1. low-density amorphous InGaZnO4 (5.24 g/cm³), O atom (bonded to 2 Ga and 1 Zn; 3.70 Å from the defect) at an O vacancy holding one H (charge -1; as H on metal; the missing O was bonded to 2 In and 2 Zn; nearest metals In at 1.7 Å, Zn at 1.8 Å, In at 2.1 Å, Zn at 2.3 Å and Ga at 3.4 Å): r²SCAN (remark: such values missed their lab check; a learned potential made the glass; it may ionize in a larger cell; metals trap two of the electrons, and in HSE06 such forms are almost never as stable as charge +1) ¹⁷O NMR quadrupolar coupling parameter C_Q 4.37 MHz, ηQ 0.68
2. gas-phase reaction Cu(mmp) → Cu + mmp, mmp: 1-methoxy-2-methyl-2-propoxo: a collision-limit estimate on ωB97M-V//PBE0-D3(BJ) (remark: not checked against measurements) maximum possible log10 k∞ at 200 °C, k∞ in s⁻¹ -14.1, maximum possible log10 k∞ at 300 °C, k∞ in s⁻¹ -8.8, maximum possible log10 k∞ at 400 °C, k∞ in s⁻¹ -5.0
3. Br-terminated Si(001)-(2×1), neutral P atom on Si's site, lateral cell area of 2.36 nm²: r2SCAN+rVV10 (remark: this method missed its lab check) layer-9-to-top-layer segregation energy, negative values favour segregation 0.53 eV, E_seg, 9th → 2nd layer (negative if favorable) -0.08 eV, segregation energy from the ninth to the third atomic layer (between the dimer rows), negative if favourable 0.22 eV, energy of the atom in the third layer under a dimer row relative to the ninth layer -0.15 eV, layer-9-to-layer-4 segregation energy, inter-row position, negative values favour segregation 0.13 eV, fourth-layer segregation energy under a dimer row, referenced to the ninth layer, negative if favourable -0.11 eV
4. Si3N4, lattice Si atom given an initial recoil energy, β-Si3N4 crystal structure, CN = 4 (N), 182-atom box at 0 K, knocked towards a bond partner at ca. 3° to their bond axis, 3° from a direct hit on a bonded neighbour, inclined 90° to c, N atom 1.7 Å downrange at a lateral offset of 0.1 Å: r2SCAN molecular dynamics (remark: not checked against measurements) Ed (any lasting lattice damage) 21.6 eV, Ed (Frenkel defect, not necessarily of the primary knock-on atom) 21.6 eV